Calculated properties

[r²SCAN+rVV10] clean Mo(110), In atom (in CH3In; bonded to C, and to 4 Mo of the surface) of reacted InMe3 (split into CH3In (on Mo) and 2 × CH3 (on Mo)), adsorbed at an areal density of 0.89/nm² (remark: other products may be lower): bond length In-C = 2.16 Å, shortest bond length In-Mo (to the surface) = 2.79 Å, longest bond length In-Mo (to the surface) = 3.16 Å, height above the adsorbate-free surface's top heavy atom = 2.3 Å